{"formula": "gaseous SiH3(StBu)", "case": "name: (tert-butanethiolato)silane", "xc": "G0W0@ωB97X-D3(BJ)//ωB97X-D3(BJ)", "E_B of occupied level 1 (numbered from the HOMO, degenerate levels grouped) [eV]": 9.1, "E_B of occupied level 2 (numbered from the HOMO, degenerate levels grouped) [eV]": 10.7, "E_B of occupied level 3 (numbered from the HOMO, degenerate levels grouped) [eV]": 11.5, "E_B of occupied level 4 (numbered from the HOMO, degenerate levels grouped) [eV]": 12.4, "E_B of occupied level 5 (numbered from the HOMO, degenerate levels grouped) [eV]": 12.6, "E_B of occupied level 6 (numbered from the HOMO, degenerate levels grouped) [eV]": 12.9}